DFT results

When B1 HfN (ε$_{biax}$ = +3.6% in the (111) plane, all other strains zero) is calculated with DFT (PBE) (remark: doubtful), the E$_{strain}$ is 52.80 meV per atom.